DFT results

| Compound | Space group | Theory | Result |
|---|---|---|---|
| tetragonal AlCu₄Ca₂Ge₃ | P-4m2, #115 | r2SCAN | width of hyperbolic range 0.00 eV; mean interband ε2 from 800 to 2500 nm 25 |
| monoclinic NaGe₆As₆ | C2/m, #12 | r2SCAN | interband ε2 (0.5 eV) 16; interband ε2 (0.75 eV) 9.2; interband ε2 (1 eV) 4.6; interband ε2 (1.25 eV) 3.1; interband ε2 (1.5 eV) 3.2; interband ε2 (2 eV) 5.1 |
| orthorhombic Ce₂LiHO₃ | Immm, #71 | r2SCAN | mean Bader charge (Li) 0.87 e; mean Bader charge (Ce) 2.01 e; mean Bader charge (O) -1.40 e; mean Bader charge (H) -0.68 e |
| monoclinic UAg₃Br₂F₆ | C2/m, #12 | HSE06 | calculated band gap 2.9 eV |
| orthorhombic Al₂Ga₃La₃ | Cmcm, #63 | r2SCAN | nearest neighbours (Ga–Al) 2.63 Å; nearest neighbours (La–Ga) 3.15 Å |
| orthorhombic ZnNiLaCa | Amm2, #38 | r2SCAN | elastic constant (C11) 61.3 GPa; elastic constant (C12) 38.6 GPa; elastic constant (C13) 34.8 GPa; elastic constant (C22) 66.5 GPa; elastic constant (C23) 32.3 GPa; elastic constant (C33) 52.5 GPa |
| tetragonal C₈H₂₄FeN₂Se₁₀Sn₄ | I-4, #82 | r2SCAN+rVV10 shifted to the HSE06 gap | refractive index at long wavelengths 2.16; electronic permittivity 4.66; refractive index at 589 nm 2.50; birefringence at long wavelengths 0.035; birefringence at 589 nm 0.102; onset of direct absorption at 1 per μm 2.06 eV |
| La2Pt4SbAs3 | P-4m2 | r2SCAN | mean interband ε2 from 800 to 2500 nm 32 |
| tetragonal Cu₃Zr₄As₈ | P-4m2, #115 | r2SCAN | wavelength (dip in reflectance) 440 nm; reflectance (dip in reflectance) 48 % |
| triclinic Al₂Fe₃Ge₃ | P-1, #2 | r2SCAN | states at the Fermi level per eV per atom of its element (Fe 3d) 0.15; states at the Fermi level per eV per atom of its element (Al 3p) 0.033; states at the Fermi level per eV per atom of its element (Ge 4s) 0.004; states at the Fermi level per eV per atom of its element (Ge 4p) 0.035 |
| orthorhombic PdKBrF₂ | Cmcm, #63 | r2SCAN | calculated band gap 0.0 eV |
| monoclinic Ni₄VNb | C2/m, #12 | r2SCAN | field gradient Vzz (Nb) 5.92 ×10²¹ V/m²; field gradient's asymmetry (Nb) 0.42; quadrupole coupling size (Nb) 45.8 MHz; highest NQR line (Nb) 7.52 MHz; field gradient Vzz (V) -1.25 ×10²¹ V/m²; field gradient's asymmetry (V) 0.52 |
| CaAsF5 | P21/c | r2SCAN | electron mass (at 5° from a) 1.9 m_e; electron mass (at 5° from the normal to the ab plane) 8.5 m_e; electron mass (along b) 14 m_e |
| monoclinic KAsBr₄ | C2/c, #15 | r2SCAN+rVV10 | hole mass (along b) 1.5 m_e; hole mass (at 17° from c) 1.7 m_e; hole mass (at 17° from the normal to the bc plane) 4.1 m_e |
| tetragonal BiAu₃Ca₄ | I4/mmm, #139 | r2SCAN | field gradient Vzz (Ca) 0.37 ×10²¹ V/m²; field gradient's asymmetry (Ca) 0.20; quadrupole coupling size (Ca) 0.370 MHz; highest NQR line (Ca) 0.079 MHz; field gradient Vzz (Bi) 13.5 ×10²¹ V/m²; field gradient's asymmetry (Bi) 0.00 |
| orthorhombic TlKTe | Pnma, #62 | r2SCAN+rVV10 | electrons per atom (filled shells, K 3p) 6.0; band centre from the valence band top (filled shells, K 3p) -13.84 eV; electrons per atom (filled shells, Tl 6s) 1.8; band centre from the valence band top (filled shells, Tl 6s) -4.97 eV; electrons per atom (filled shells, Tl 6p) 1.3; electrons per atom (filled shells, Te 5s) 1.8 |
| orthorhombic RuTi₂Hf | Immm, #71 | r2SCAN | plasma frequency 3.77 eV; rms Fermi velocity 3.03 ×10⁵ m/s; resistivity times mean free path 11.4 ×10⁻¹⁶ Ω m²; lowest plasma frequency 3.31 eV; highest plasma frequency 4.28 eV; resistivity times mean free path along best axis 8.40 ×10⁻¹⁶ Ω m² |
| triclinic C₈H₇N₃O₃S | P-1, #2 | r2SCAN+rVV10 | nearest neighbours (C–H) 1.08 Å; nearest neighbours (N–N) 1.12 Å; nearest neighbours (C–O) 1.22 Å; nearest neighbours (C–C) 1.38 Å; nearest neighbours (O–S) 1.43 Å |
| tetragonal Ni₂CaAsP | I4mm, #107 | r2SCAN | bulk modulus 104 GPa |
| Cr2Rh3Cu | P4/mmm | r2SCAN | elastic constant (C11) 340 GPa; elastic constant (C12) 84.1 GPa; elastic constant (C13) 167 GPa; elastic constant (C33) 248 GPa; elastic constant (C44) 136 GPa; elastic constant (C66) 70.3 GPa |
| Ba5PtSe4 | I4/mmm | HSE06 | calculated least direct gap 1.88 eV; calculated band gap with spin-orbit coupling 1.75 eV; calculated least direct gap with spin-orbit coupling 1.75 eV |
| hexagonal Pd₂La₂SiP | P-6m2, #187 | r2SCAN | nearest neighbours (Pd–P) 2.46 Å; nearest neighbours (Pd–Si) 2.46 Å; nearest neighbours (La–Pd) 3.20 Å |
| LiNb2O4 | Pnnm | r2SCAN | volume 11 Å³/atom |
| hexagonal Bi₃In₃Y₁₀ | P-62m, #189 | r2SCAN | net moment 0.1 μB/atom |